bare Ru(0001), surface Ru atom (bonded to 9 Ru, and to C and Ga of the adsorbate; 0.1 Å above the adsorbate-free surface's top heavy atom; one of 3 alike) beside intact adsorbed GaEt3, coverage 0.99 per nm² by r2SCAN ΔSCF on r2SCAN+rVV10 geometries (remark: its lab check passed, but had no case like this; at best metastable, as a reacted form is lower) → core-level Ru 3d5/2 binding energy (from the Fermi level, calibrated to one measured line) 279.72 eV, core-level Ru 3d5/2 binding-energy shift (relative to the substrate's own line) -0.28 eV, initial-state part of the Ru 3d5/2 shift (relative to the substrate's own line) -0.23 eV, final-state (screening) part of the Ru 3d5/2 shift (relative to the substrate's own line) -0.05 eV
pristine RuAl (110) facet, surface Ru atom (bonded to 6 Al and 4 Ru, and to W and Cl of the adsorbate; 0.2 Å above the adsorbate-free surface's top heavy atom; one of 2 alike) beside reacted WCl5 (split into Cl3W (on Al and Ru) and 2 × Cl (on Al and Ru)), coverage 1.00 per nm² by PBEsol ΔSCF on r2SCAN+rVV10 geometries (remark: its lab check passed, but had no case like this; its calibration, in a metal, may not carry over; other products may be lower) → core-level Ru 3d5/2 binding energy (from the Fermi level, calibrated to one measured line) 279.44 eV